crystal; case; method; remark; O 1s XPS binding energy shift (initial-state approximation) referenced to the mean of all O sites in the defect-free film [eV]; O 1s BE shift (initial state only, same atom, defective minus pristine) [eV]
In-Ga-Zn oxide (amorphous, 1:3:2 metal atomic ratio); "O atom (bonded to 1 In and 2 Ga; 2.54 Å from the defect) at an O vacancy holding one H (charge -1; as H on metal; the missing O was bonded to 1 In and 2 Ga; nearest metals Ga at 1.5 Å, Ga at 1.7 Å, In at 2.7 Å, Zn at 3.1 Å and In at 3.5 Å)"; r²SCAN; "not checked against measurements; a learned potential made the glass; metals trap two of the electrons, and in HSE06 such forms are almost never as stable as charge +1; without the cell's charged background, about 0.2 eV higher per unit of positive charge; with the core hole its sign may differ"; -0.10; 0.00
amorphous oxide of In and Zn in the atomic ratio 5:1; "O atom (bonded to 1 In and 2 Zn; 3.45 Å from the defect) at an O vacancy holding one H (charge +1; as H on metal; the missing O was bonded to 1 In and 2 Zn; nearest metals In at 1.8 Å, Zn at 2.1 Å, Zn at 2.7 Å, In at 3.6 Å and In at 3.6 Å)"; r²SCAN; "not checked against measurements; a learned potential made the glass; without the cell's charged background, about 0.2 eV higher per unit of positive charge; with the core hole its sign may differ"; -0.03; 0.51
Ga2O3 (amorphous); "O atom (bonded to 3 Ga; 3.34 Å from the defect) at interstitial H (charge -1; as a hydroxyl; nearest metals Ga at 2.6 Å, Ga at 2.6 Å, Ga at 2.8 Å, Ga at 2.8 Å and Ga at 2.9 Å)"; r²SCAN; "not checked against measurements; a learned potential made the glass; metals trap two of the electrons, and in HSE06 such forms are almost never as stable as charge +1; without the cell's charged background, about 0.2 eV higher per unit of positive charge; with the core hole its sign may differ"; 0.05; -0.21
In-Ga-Zn oxide (amorphous, 2:1:2 metal atomic ratio); "O atom (bonded to 1 In and 3 Zn; 3.29 Å from the defect) at interstitial H (charge +1; as a hydroxyl; nearest metals In at 2.5 Å, In at 2.7 Å, In at 2.8 Å, Zn at 2.8 Å and In at 2.9 Å)"; r²SCAN; "not checked against measurements; a learned potential made the glass; includes a lasting rearrangement of the glass; without the cell's charged background, about 0.2 eV higher per unit of positive charge; with the core hole its sign may differ"; -0.15; 0.05